formula; symmetry; case; experimental value; method; remark; result
ScInAl2O6; P-3m1, trigonal; -; -; DFT (PBEsol); -; "stiffness matrix element C13 143.8 GPa; stiffness matrix element C33 314.8 GPa; stiffness matrix element C44 124.4 GPa; Hill-averaged Poisson ratio 0.292; aggregate compressional wave velocity VP 8.274 km s⁻¹; speed of sound (shear waves, polycrystal) 4.483 km s⁻¹"
Ti3N2O3; Cmc2_1, orthorhombic; +2.4% (001) biaxial strain; -; DFT (PBE); -; V/N 12 Å3/atom
Na2Se; P6_3/mmc, hexagonal; -; Na2Se (Fm-3m): formation enthalpy -337.7 kJ/mol (298.15 K); MACE-MPA-0 (machine-learned potential); -; formation energy from the elements -1.0 eV/atom
AuScCl4; C2/m, monoclinic; -; -; PBE+D3(BJ); -; mean first-shell distance at the Cl site 2.550 Å
ordered Hf0.2Ti0.8Se2; P-3m1, trigonal; -0.75% (0001) biaxial strain; -; PBE+D3(BJ); -; "electronic DOS in a window of about ±0.4 eV centered on the Fermi energy 0.300 states/eV per atom; elastic strain energy 1.224 meV/atom; average in-plane normal stress (+ tensile, − compressive) -1.026 GPa"
SiWO5; Pm, monoclinic; -; -; PET-OMat-S (machine-learned potential); -; highest Γ-point phonon frequency of the simulation cell 1034 1/cm
Ti2N2O; Cmc2_1, orthorhombic; -; -; DFT (PBEsol); -; "GH 27.99 GPa; E_VRH 77.05 GPa; Hill-averaged Poisson ratio 0.377; aggregate compressional wave velocity VP 7.037 km s⁻¹; speed of sound (shear waves, polycrystal) 3.132 km s⁻¹"
Ge3SSeTe; P3m1, trigonal; -2.25% (11-20) biaxial strain; -; DFT (PBE); -; V/N 23 Å3/atom
Pb2TiVS6; Pmm2, orthorhombic; +0.8% (001) biaxial strain; -; DFT-LDA; -; "largest V–ligand distance in the first coordination shell 2.055 Å; (001) out-of-plane strain -2.191 %"
HfZrN2; P4/mmm; -; -; r2SCAN meta-GGA; -; "electronic DOS in a window of about ±0.2 eV centered on the Fermi energy 0.297 states/eV per atom; ⟨vF⟩ 10.58 10⁵ m/s; GH 167.6 GPa; E_VRH 418.2 GPa; stiffness matrix element C11 496.4 GPa; stiffness matrix element C12 224.7 GPa"
CsRbMg2F6; P-6m2, hexagonal; -; -; DFT-LDA; doubtful; directional harmonic mean hole mass ⟨1/mh*⟩⁻¹ 5.738 mₑ
GdCuO2; Ibam, orthorhombic; -; -; PBE+U; -; net magnetic moment μ 0.0 μ_B/atom